{"formula": "Ru2O5", "sg": "C2/m", "xc": "r2SCAN", "atomic volume [Å³ per atom]": 12.6}
{"formula": "(11-20) CuUGe surface", "sg": "P-6m2", "case": "10.2 Å film", "xc": "optPBE-vdW", "theoretical bandgap [eV]": 0.00}
{"formula": "In2ZnZr3", "sg": "P4/mmm", "xc": "HSE06", "theoretical bandgap [eV]": 0.00}
{"formula": "Ni9TaSb2", "sg": "P4/mmm", "case": "Ti-for-Ta substitution, 1 in 4", "xc": "PBEsol", "substitution energy E_sub [eV]": -0.62}
{"formula": "SrRh2Al2", "sg": "P4/nmm", "case": "(100) surface, 8.6 Å film", "xc": "LDA", "theoretical bandgap [eV]": 0.00}
{"formula": "V", "sg": "Im-3m", "xc": "r2SCAN", "mean density of states in a window of roughly ±0.2 eV centred on EF [states/eV per atom]": 1.695, "average Fermi velocity [10⁵ m/s]": 4.110}
{"formula": "Cu3O", "sg": "P-31m", "xc": "MACE-MPA-0 (machine-learned potential)", "heat of formation [eV/atom]": -0.24}
{"formula": "Sr2ZnGa2", "sg": "C2/m", "case": "(010) surface, 7.1 Å film", "xc": "HSE06", "theoretical bandgap [eV]": 0.00}